Computed values

Calculations on one N atom replacing one O atom in a-InGaZnO₄ at a reduced density of 4.75 g/cm³ with DD-PBE0 (remark: a learned potential made the glass; not checked against measurements, and a related check on crystals missed) yield a SD over sites of the energy of incorporation from ½N₂ into an existing oxygen vacancy (charge 0 before, -1 after, Fermi level at the conduction band edge) of 0.63 eV.